Calculated properties

| Compound | Space group | expt. | Method | Calculated band gap Eg [eV] |
|---|---|---|---|---|
| CsRbO | R-3m | - | HSE06 hybrid DFT | 1.71 |
| HfNb₂B₄ | Immm | - | r2SCAN meta-GGA | 0.00 |
| α-GeTe | R3m | optical gap = 0.8 eV (crystalline, approximate absorption edge, probably Burstein-shifted above the true gap) | vdW-DF3-opt2 | 0.53 |
| Ba3P4 | Fdd2 | - | HSE06 hybrid DFT | 1.09 |